Q: What does r2SCAN+D4 give for orthorhombic NH4H2PO2 (Cmme)?
A: The crystallographic density Dx is 1.69 g/cc and the energy relative to the most stable decomposition products is 20 meV atom⁻¹.
When it is measured, the density is 1.634 g/cm³ (298 K).